r²SCAN+rVV10 gives RbTlPSe4 (space group P2_1/m) a ρλ product along the least favorable axis of 390 ×10⁻¹⁶ Ω m². r2SCAN predicts that La4CuAu (space group Pnma) has a ρλ product along the least favorable axis of 66.6 ×10⁻¹⁶ Ω m². r2SCAN gives Hf3Au2Zn4 (space group C2/m) a ρλ product along the least favorable axis of 20.6 ×10⁻¹⁶ Ω m². r2SCAN predicts that Ti3Ni3Pt2 (space group Pmmm) has a ρλ product along the least favorable axis of 19.3 ×10⁻¹⁶ Ω m² and a spin polarization of the current of 1 %. r²SCAN+rVV10 gives Cs3Ag2CaCl9 (space group P-3m1) a ρλ product along the least favorable axis of 218 ×10⁻¹⁶ Ω m². r2SCAN gives Y2MgRu2 (space group C2/c) a ρλ product along the least favorable axis of 48.3 ×10⁻¹⁶ Ω m² and a spin polarization of the current of 8 %. r2SCAN gives VPd6Cu5 (space group Cmmm) a ρλ product along the least favorable axis of 22.8 ×10⁻¹⁶ Ω m². r2SCAN gives marcasite-type RuN2 a ρλ product along the least favorable axis of 18.5 ×10⁻¹⁶ Ω m². r2SCAN gives Rh3Zn4 (space group R-3) a ρλ product along the least favorable axis of 16.9 ×10⁻¹⁶ Ω m². r2SCAN gives VCrGaN (space group P-3m1) a ρλ product along the least favorable axis of 52.2 ×10⁻¹⁶ Ω m². r2SCAN predicts that TiTaRh (space group Cmcm) has a ρλ product along the least favorable axis of 13.7 ×10⁻¹⁶ Ω m². r2SCAN predicts that FePd4Cu4 (space group I4/mmm) has a ρλ product along the least favorable axis of 12.5 ×10⁻¹⁶ Ω m² and a spin polarization of the current of 52 %. r2SCAN gives Ca2AgZn3Ge4 (space group P-4m2) a ρλ product along the least favorable axis of 58.7 ×10⁻¹⁶ Ω m². r2SCAN gives VCr4Ir5 (space group P4/mmm) a ρλ product along the least favorable axis of 14.5 ×10⁻¹⁶ Ω m². r²SCAN+rVV10 gives Ca2RhAl (space group R3m) a ρλ product along the least favorable axis of 16.2 ×10⁻¹⁶ Ω m². r2SCAN predicts that V2Co12P7 (space group P-6) has a ρλ product along the least favorable axis of 72.3 ×10⁻¹⁶ Ω m² and a spin polarization of the current of 69 %.